When W on Ga's site with added H near the interface of amorphous SiO2 on amorphous InGaZnO4 (model 2) (4.0 Å into the amorphous InGaZnO4 from interface 1) is calculated with HSE (remark: one site in one model; includes a wider rearrangement of the stack; an unsure charge correction; not checked against measurements), the binding energy (positive if bound) relative to a free H atom (Fermi level at the VBM of amorphous InGaZnO4) is 4.71 eV, the binding energy (positive if bound) relative to a free H atom (Fermi level at mid-gap of amorphous InGaZnO4) is 3.40 eV and the binding energy (positive if bound) relative to a free H atom (Fermi level at the CBM of amorphous InGaZnO4) is 2.09 eV.